Simulation summary

DFT-HSE06 predicts that Bi<sub>3</sub>LuO<sub>6</sub> [R-3] has an average volume per atom of 17.2 A^3/atom.
DFT-HSE06 gives TbH<sub>3</sub> [P2<sub>1</sub>3] (remark: 4f levels left out) a computed smallest direct gap of 0.68 eV.